Simulation summary

With DFT (r2SCAN), we obtain for the (100) facet of NiPd₅ (space group P4/mmm) (terminated by a half-occupied layer of NiPd₂ over 3 Pd) an atom-projected moment m of the Pd atoms closest to the surface of 0.33 Bohr magnetons and an atom-projected moment m of the Ni atoms closest to the surface of 1.16 Bohr magnetons.
Calculations on the (001) facet of Magnéli phase V₄O₇ (terminated by O over V) with DFT (r2SCAN) yield an atom-projected moment m of the V atoms closest to the surface of 0.78 Bohr magnetons.
Calculations on the (101̄1) facet of Li₃SrMnN₃ (space group R3̄) (terminated by Li over N) with DFT (r2SCAN) yield an atom-projected moment m of the Mn atoms closest to the surface of 1.69 Bohr magnetons.
With DFT (r2SCAN), we obtain for the (101̄0) facet of NiRh₃Ga₂ (space group P3̄m1) (terminated by RhGa over NiRh) an atom-projected moment m of the Rh atoms closest to the surface of 0.55 Bohr magnetons and an atom-projected moment m of the Ni atoms closest to the surface of 1.05 Bohr magnetons.
Calculations on the (001) facet of BiMnGaO₅ (space group Pbam) (terminated by a half-occupied layer of Bi₂O₂ over MnO₂) with r²SCAN+U yield an atom-projected moment m of the Mn atoms closest to the surface of 2.46 Bohr magnetons.
Calculations on the (001) facet of SrFeCoGe₂ (space group I4̄m2) (terminated by a half-occupied layer of Sr over Ge) with DFT (r2SCAN) yield an atom-projected moment m of the Fe atoms closest to the surface of 2.62 Bohr magnetons and an atom-projected moment m of the Co atoms closest to the surface of 1.54 Bohr magnetons.
Calculations on the (101) facet of Sc₅Si₂Te (space group I4/mcm) (terminated by a half-occupied layer of Sc over Sc and Si) with DFT (r2SCAN) yield an atom-projected moment m of the Sc atoms closest to the surface of 0.61 Bohr magnetons.
Calculations on the (100) facet of CuMgZnF₆ (space group P4₂nm) (terminated by 3 F over CuMgZn) with DFT (r2SCAN) yield an atom-projected moment m of the Cu atoms closest to the surface of 0.77 Bohr magnetons.